Calculated properties

Formula & Space group & Theory & Result \\
\hline
Tl3NpI2Br6 & C2/m & r2SCAN+U & shortest Np–Br distance 2.77 Å; shortest Tl–I distance 3.03 Å; shortest Tl–Br distance 3.25 Å \\
C28H26Mn2N4O10 & P-1 & r2SCAN+rVV10 & shortest H–O distance 0.98 Å; shortest H–C distance 1.08 Å; shortest C–O distance 1.24 Å; shortest N–C distance 1.34 Å; shortest Mn–O distance 2.06 Å \\
CsLi2BaBr5 & P4/mmm & r2SCAN+rVV10 & shortest Li–Br distance 2.46 Å; shortest Ba–Br distance 3.30 Å; shortest Cs–Br distance 3.73 Å \\
TaRu2Be & Fm-3m & DFT-r2SCAN & shortest Ru–Be distance 2.60 Å; shortest Ta–Ru distance 2.60 Å \\
CaAu2F12 & P-4m2 & r2SCAN+rVV10 & shortest Au–F distance 1.89 Å; shortest Ca–F distance 2.48 Å \\
Mn3Ru4Ga & Pmmm & DFT-r2SCAN & shortest Mn–Ru distance 2.56 Å; shortest Ru–Ga distance 2.59 Å \\
NaBaUN3 & C2/c & DFT-r2SCAN & shortest U–N distance 1.99 Å; shortest Na–N distance 2.52 Å; shortest Ba–N distance 2.95 Å \\
La7AsS5 & Cmcm & r2SCAN+rVV10 & shortest La–S distance 2.82 Å; shortest La–As distance 3.00 Å \\